CaPbTi2O6 in P4mm; MACE-MPA-0 (machine-learned potential); structural energy difference relative to the I4mm form 0.47 meV per atom
Pb2ZrTiO6 (PZT 50/50) in No. 160; SevenNet-0 (machine-learned potential); structural energy difference relative to the I4mm form 2.08 meV per atom